First-principles data

* barytocalcite BaCaC2O6: DFT-r2SCAN calculated smallest direct gap 5.440 eV
* InRhBr6 (space group C2): HSE06+D3 calculated smallest direct gap 3.199 eV
* monoclinic HgTeSe2 (space group C2/m, no. 12), 2D form, number of layers: 5: HSEsol calculated smallest direct gap 1.118 eV
* monoclinic Cd4HgS3Te2 (space group Cm, no. 8), (010) surface plane, slab thickness = 4.3 Å: DFT-HSE06 calculated smallest direct gap 2.767 eV
* YAgS2, thin (001)-oriented layer, ~12 Å thick, indexed on the ordered crystal's axes, outermost S replaced by O: DFT-HSE06 calculated smallest direct gap 1.812 eV
* trigonal UBi2O6 (space group P-3m1, no. 164), (11-20) surface plane, slab thickness = 7.8 Å: HISS calculated smallest direct gap 3.424 eV
* rhombohedral NaLuO2 (space group R-3m, no. 166): DFT-HSE06 calculated smallest direct gap 5.492 eV
* Ba2MgF6 (space group P-3m1), (10-10) surface, 19.9 Å film: r²SCAN+SOC (remark: doubtful) calculated smallest direct gap 5.967 eV